Simulation summary

| Compound | Symmetry | System | Theory | Remark | Result |
|---|---|---|---|---|---|
| Ca5NbO6 | C2/m | +2.4% uniaxial strain along [100] | PET-OMat-S (machine-learned potential) | - | V/N 14 Å³ per atom |
| LaThSe4Cl4 | C2 | - | rev-vdW-DF2 | - | formation enthalpy -1.7 eV/atom |
| TiTaW2Mo4 | R-3m | - | r2SCAN+rVV10 | - | near-Fermi-level density of states (DOS, window half-width ≈ 0.2 eV) 0.575 states/eV per atom |
| TaNbPt2S6Se2 | Cm | - | TPSS | - | near-Fermi-level density of states (DOS, window half-width ≈ 0.4 eV) 0.421 states/eV per atom |
| PoGa2Te4 | I4/m | - | r2SCAN+D3(BJ) | - | electron effective mass 0.20 m0 |
| La2GaSi2Ge | P-6m2 | - | PBEsol | - | near-Fermi-level density of states (DOS, window half-width ≈ 0.2 eV) 0.579 states/eV per atom; free-carrier plasma energy averaged over all directions 4.489 eV; basal-plane Drude plasma energy ħω_p 4.840 eV; bare c-axis plasma frequency ω_p,c 3.687 eV; direction-averaged ρλ 14.04 10⁻¹⁶ Ω m²; ab-plane ρ × λ 12.66 10⁻¹⁶ Ω m² |
| ZnIn3PTe3Se | P1 | - | PET-MAD-S 1.6 (machine-learned potential) | - | bulk modulus B_0 33 GPa |
| IrMnTe4 | P2/m | - | LDA | - | magnetic moment 0.5 μ_B/atom |
| CaAg2In | P4/mmm | - | AM05 | doubtful | average Fermi velocity 7.554 10⁵ m/s |
| BaNi2Al2 | C2/m | on the lattice of BaNi2Ga2 | PBEsol | - | near-Fermi-level density of states (DOS, window half-width ≈ 0.2 eV) 0.699 states/eV per atom; free-carrier plasma energy averaged over all directions 4.047 eV; direction-averaged ρλ 13.66 10⁻¹⁶ Ω m² |
| Ti2Sn3C5 | R3m | - | PBEsol | doubtful | electron effective mass 0.75 m0 |
| Na3TeO4Cl | P-43m | - | PBEsol | - | Poisson's ratio (Voigt–Reuss–Hill average) 0.394; longitudinal sound speed in the polycrystalline material 3.793 km s⁻¹; v_t (polycrystal) 1.585 km s⁻¹; Debye temperature Θ_D from the average sound velocity 204.8 K |